1. an O vacancy with added N near the interface of amorphous HfO2 on amorphous SiO2, 5.5 Å into the amorphous HfO2 from interface 1: HISS (remark: one site in one model; a lower structure may be missing; includes a wider rearrangement of the stack; not checked against measurements) binding energy with respect to atomic N (positive = exothermic binding), q = +2 → +2 1.86 eV
2. Mo1 Si2 in P6222, C40, [01-10](0001) shear, all other σij = 0: RPBE (remark: not checked against measurements; treated as a metal, though r2SCAN gives it a small gap) critical engineering shear strain at the stress peak 21 %
3. gaseous La(iPr-fmd)2, name: bis(N,N'-diisopropylformamidinato)lanthanum: G0W0@ωB97X-D3(BJ)//ωB97X-D3(BJ) (remark: not checked against measurements) IE of occupied level 1, numbered from the top with degenerate levels merged 4.3 eV, IE of occupied level 2, numbered from the top with degenerate levels merged 7.7 eV, IE of occupied level 3, numbered from the top with degenerate levels merged 7.9 eV, IE of occupied level 4, numbered from the top with degenerate levels merged 9.3 eV, IE of occupied level 5, numbered from the top with degenerate levels merged 10.0 eV, IE of occupied level 6, numbered from the top with degenerate levels merged 10.3 eV
4. product complex of the gas-phase protolysis Ir(cod)Cp + CH3OH → Ir(CH3O)(cod) + CpH, singlet; cod: 1,5-cyclooctadiene: PBE0-D3(BJ)//ωB97X-D3(BJ) (remark: not checked against measurements) H_rel (298 K, separated reactants as zero) 80.0 kJ mol⁻¹
5. amorphous gallium zinc oxide with an atomic Ga:Zn ratio of 1:1, O atom (bonded to 2 Ga and 2 Zn; 3.37 Å from the defect) at an O vacancy (charge +2; the missing O was bonded to 1 Ga and 3 Zn; nearest metals Ga at 2.2 Å, Zn at 2.7 Å, Zn at 2.8 Å, Zn at 2.8 Å and Zn at 3.1 Å): LAK on r²SCAN geometries (remark: such values missed their lab check; a learned potential made the glass; includes a lasting rearrangement of the glass) C_Q(¹⁷O) -1.73 MHz
6. reaction Al(CH3)3* → Al(CH3)2* + CH3* on Al/Sc-terminated Al3Sc(111) precovered with 8.6 CH3 per nm², surface cell area 1.16 nm²: optB88-vdW//rev-vdW-DF2 (remark: this method puts whole depositions too far uphill) reaction energy at infinite separation of the adsorbed species 1.26 eV
7. zinc-blende GaAs, palladium replacing gallium, charge 0, spin 3/2, about Td symmetry, nucleus: As with 4 Ga at 2.45 to 2.46 Å, 6.18 Å from the atom with the most spin, mean of 12 alike: DD-PBE0 on HSE06 geometries (remark: the ground state is unsure) arsenic-75 quadrupolar coupling constant CQ 5.94 MHz, net spin within the atom's Voronoi cell 0.033 electrons
8. glassy InGaZnO4, one Ar atom, guest stationary in the most stable position of one cell, its centre 1.12 Å from the nearest atom of the empty glass, nearest guest–host pair Ar–O at 2.69 Å: r²SCAN+rVV10 (remark: a learned potential made the glass; bonds of the glass change) argon partial charge from Bader analysis -0.02 e, largest atomic displacement u_max (glass atoms only) 1.88 angstrom, strain energy of the glass network 0.80 eV, strain energy not recovered on removing the gas 0.46 eV
9. Zn on Ru's site in amorphous Ru46W28N26, mean over sites: PBEsol on r²SCAN geometries (remark: not checked against measurements; a learned potential made the glass; only 2 sites gave a value) substitutional energy with respect to bulk zinc and bulk ruthenium 0.13 eV
10. the first transition state in the aqueous cleavage of the Si-Sb bond of SiH2(OH)-SbH2 (a cluster model of antimony-doped silicon) by F⁻ with NH4⁺, 3 further explicit waters, etchant at 1 mol/L, its parts already together, associative path; at this point: Si-F forms: B3LYP-D4/C-PCM (remark: the vibrations don't confirm a saddle) Si–Sb distance to the leaving group 2.596 angstrom, forming Si–F bond distance 2.430 angstrom, angle of the bond being formed to the leaving-group bond 77 deg
11. Ir(CF3C(O)CC(CF3)O)(CO)2* → Ir(CO)2* + CF3C(O)CC(CF3)O* on Ir(100): rev-vdW-DF2 dTS(Ir-C), breaking bond 2.75 angstrom, magnitude of the imaginary frequency at the transition state in the rigid-slab approximation 110 1/cm, q_ads(TS), net Bader charge -0.93 e, zero-point vibrational energy correction to the forward reaction barrier -0.02 eV
12. polar orthorhombic (Pca21) HfO2 with La on 12.5% of the cation sites and compensating vacancies on 3.12% of the O sites, with the dopants filling adjacent cation planes in turn, normal to the polar phase's a axis, stress-free, Hf28La4O62 cell: GGA-PBEsol (remark: not checked against measurements) bulk modulus K (VRH) 201 GPa, shear modulus G (VRH) 89 GPa
13. wurtzite GaN in P63mc, As on N's site next to interstitial F, charge 0, spin 1/2, about Cs symmetry, nucleus: Ga with 4 N at 1.97 to 2.01 Å and 1 F at 2.04 Å, 3.79 Å from the atom with the most spin, mean of 2 alike: HSE (remark: this charge is never the stable one; the isotropic part lacks core polarization) isotropic hyperfine parameter a(⁶⁹Ga) -13.1 MHz, Ga-69 dipolar hyperfine constant A_dip (A∥ = A_iso + 2A_dip) 0.46 MHz
14. surface reaction SiH4* → SiH3* + H* on silicon-terminated TaSi2(10-12) precovered with 7.9 CH3/nm², surface cell area 1.53 nm²: harmonic transition-state theory on optB88-vdW//rev-vdW-DF2 (remark: the same calculation in rev-vdW-DF2 missed its lab check on clean surfaces' barriers; the layer has a lower arrangement that the search missed; the surface itself rearranges; the layer rearranges into a higher form than its reference, and a lower one may exist; any barrier to entering the layer is left out) base-10 logarithm of the reaction probability per incident gas molecule at 300 °C, if not blocked by the layer -0.1
15. interstitial O atom in the vicinity of the a-HfO2/a-In3GaZn2O8 interface, 4.3 Å into the amorphous In3GaZn2O8 from interface 2, bonded to 2 In + 2 Zn at charge +2, bonded to 3 In + 1 Zn at charge -2, Fermi level at the VBM of amorphous In3GaZn2O8, against O2 molecules: r²SCAN (remark: one site in one model; the defect moves or rebonds away from this site; its depth differs with its charge; not checked against measurements) formation energy, charge state +2 0.47 eV
16. amorphous mixed oxide of indium, gallium and zinc in the atomic proportions 1:4:1, O atom (bonded to 1 In, 1 Ga and 2 Zn; 3.92 Å from the defect) at interstitial H (charge +1; as a hydroxyl; nearest metals Ga at 2.3 Å, In at 2.5 Å, In at 2.5 Å, Ga at 2.6 Å and Ga at 2.8 Å): r²SCAN (remark: not checked against measurements; a learned potential made the glass; without the cell's charged background, about 0.2 eV higher per unit of positive charge; with the core hole its sign may differ) initial-state chemical shift of the O 1s binding energy from its mean in the defect-free film -0.15 eV, O 1s binding energy shift without final-state effects, relative to the same atom in the absence of the defect 0.22 eV